When trigonal Sc3HfAl2C2 (P3m1) is calculated with DFT (r2SCAN), the density of states within about 0.2 eV of the Fermi level is 0.492 states/eV per atom.
We ran DFT-PBEsol on ScCdGaAl (Pmmm) and found that its density of states within about 0.2 eV of the Fermi level is 0.324 states/eV per atom, its mean Fermi velocity is 7.560 10⁵ m/s, its shear modulus (Hill average) is 55.97 GPa, its Young's modulus (Hill average) is 137.4 GPa, its Poisson's ratio (Hill average) is 0.227 and its longitudinal speed of sound in a polycrystal is 5.197 km/s.
We ran WC on IrRh2 (Immm) and found that its density of states within about 0.2 eV of the Fermi level is 1.120 states/eV per atom and its mean Fermi velocity is 4.939 10⁵ m/s.
When cubic Cr3Ge (Pm-3n) is calculated with MS-B86bl, the density of states within about 0.2 eV of the Fermi level is 0.731 states/eV per atom.
We ran DFT (r2SCAN) on HfMoSi2C4 (P3m1) (remark: doubtful: the average over energy may be far from the value at the Fermi level itself, and can even change the other way) and found that its density of states within about 0.2 eV of the Fermi level is 0.346 states/eV per atom.
When trigonal Mo2SnS6 (P-3m1) (on the lattice of Hf2SnS6) is calculated with rVV10, the density of states within about 0.2 eV of the Fermi level is 0.576 states/eV per atom, the spin polarisation near the Fermi level is 80.04 % and the largest spin moment on one atom is 1.641 μB.
When rhombohedral Hg3Sn2Se4Te (R3m) is calculated with DFT (r2SCAN) (remark: doubtful), the density of states within about 0.2 eV of the Fermi level is 0.336 states/eV per atom.
We ran r²SCAN-L on β-MgAgSb and found that its density of states within about 0.2 eV of the Fermi level is 0.120 states/eV per atom.
We ran DFT (LDA) on BaSrTa2N2Se4 (I4mm) and found that its density of states within about 0.2 eV of the Fermi level is 0.164 states/eV per atom.
We ran hybrid DFT (HSE06) on cubic TaWCr2 (Fm-3m) and found that its density of states within about 0.2 eV of the Fermi level is 0.535 states/eV per atom and its mean Fermi velocity is 5.815 10⁵ m/s.
When cubic MnRuPtAl (F-43m) is calculated with hybrid DFT (HSE06), the density of states within about 0.2 eV of the Fermi level is 0.327 states/eV per atom, the spin polarisation near the Fermi level is 44.83 %, the shear modulus (Hill average) is 108.3 GPa, the Young's modulus (Hill average) is 274.4 GPa, the elastic constant C11 is 312.2 GPa and the elastic constant C12 is 137.6 GPa.
We ran hybrid DFT (HSE06) on SrLaAg2P2 (P-3m1) and found that its density of states within about 0.2 eV of the Fermi level is 0.299 states/eV per atom, its shear modulus (Hill average) is 40.05 GPa, its Young's modulus (Hill average) is 101.2 GPa, its elastic constant C11 is 150.8 GPa, its elastic constant C12 is 54.08 GPa and its elastic constant C13 is 40.95 GPa.
When PtCoO2 (R-3m) (+0.75% shear strain between [0001] and [11-20]) is calculated with DFT (r2SCAN), the density of states within about 0.2 eV of the Fermi level is 0.118 states/eV per atom, the Drude plasma energy (mean over directions) is 4.815 eV, the resistivity times mean free path, ρλ (mean over directions) is 22.33 10⁻¹⁶ Ω m², the energy relative to the unstrained cell is 0.154 meV/atom and the shear stress is 0.645 GPa.
We ran TPSS on cubic SrZn2Y (Fm-3m) and found that its density of states within about 0.2 eV of the Fermi level is 0.721 states/eV per atom and its mean Fermi velocity is 4.302 10⁵ m/s.
Experiment gives AlCu3 (bcc, Im-3m) a Young's modulus of 81.4 GPa (polycrystal, 873 K). When orthorhombic AlCu3 (Pmmm) is calculated with DFT-PBEsol, the density of states within about 0.2 eV of the Fermi level is 0.283 states/eV per atom, the mean Fermi velocity is 10.45 10⁵ m/s, the shear modulus (Hill average) is 45.23 GPa, the Young's modulus (Hill average) is 123.1 GPa, the Poisson's ratio (Hill average) is 0.361 and the longitudinal speed of sound in a polycrystal is 5.274 km/s.
When trigonal Ti3TaIn2 (P-3m1) is calculated with DFT-PBEsol, the density of states within about 0.2 eV of the Fermi level is 0.736 states/eV per atom, the shear modulus (Hill average) is 53.61 GPa, the Young's modulus (Hill average) is 141.5 GPa, the elastic constant C11 is 207.7 GPa, the elastic constant C12 is 119.0 GPa and the elastic constant C13 is 71.26 GPa.